Simulation summary

GGA-PBEsol gives a (11-20) slab of NaNbO3 (sodium niobate) in R3c (film thickness 8.2 Å) an E_vac − E_VBM of 7.12 eV. DFT-LDA gives an ultrathin sheet of GeTe (germanium telluride) an E_vac − E_VBM of 4.29 eV. GGA-PBEsol gives a (100) film of Ga2O3 (about 12 Å thick) an E_vac − E_VBM of 7.07 eV. rev-vdW-DF2 gives an ultrathin sheet of SnPbO2 in P4/nmm (1 monolayer) (remark: doubtful) an E_vac − E_VBM of 4.52 eV. DFT-LDA predicts that a sheet of O1-NiO2 in P-3m1 (1 layer) has an E_vac − E_VBM of 8.41 eV. GGA-PBE gives the (11-20) R8 germanium surface (12.5 Å thick hydrogen-passivated film) an E_vac − E_VBM of 4.37 eV. r²SCAN gives the (0 1 0) SnGeTe2 surface in Cm (film thickness 6.4 Å) an E_vac − E_VBM of 4.86 eV. GGA-PBEsol gives a (0001) slab of lonsdaleite (carbon) (8.3 Å thick hydrogen-passivated film) an E_vac − E_VBM of 3.34 eV. RPBE gives a (0001) slab of low quartz (silica) (film thickness 5.4 Å) an E_vac − E_VBM of 7.90 eV. In the lab, SiO2 (amorphous) shows an ionisation energy of 9.4 eV. HSE06@PBE predicts that the (1 1 0) rock salt rubidium hydride surface (film thickness 4.2 Å) has an E_vac − E_VBM of 3.99 eV. GGA-PBE gives an ultrathin sheet of epsilon-gallium telluride (number of layers: 3) an E_vac − E_VBM of 4.75 eV. In experiments on GaTe (C2/m), the ionisation energy is 4.95 eV. GGA-PBE predicts that the (0 0 1) Rb5H4Cl surface in I4/mmm (film thickness 6.2 Å) has an E_vac − E_VBM of 3.62 eV. DFT-LDA gives the (10-10) surface of In6PN5 in P31m (10.9 Å film) an E_vac − E_VBM of 5.37 eV. GGA-PBEsol predicts that the (0001) β-silicon nitride surface (film thickness 7.3 Å) has an E_vac − E_VBM of 5.82 eV. DFT-LDA predicts that an ultrathin sheet of Al4Te2SeS (remark: doubtful) has an E_vac − E_VBM of 5.20 eV. GGA-PBEsol gives a (0 0 1) slab of LiNbO3 (lithium niobate) in C2/c (film thickness 9.8 Å) an E_vac − E_VBM of 6.28 eV.